| compound | symmetry | theory | effective mass of electrons [m0] |
|---|---|---|---|
| KClF2 | P63/mmc | mBJ | 2.89 |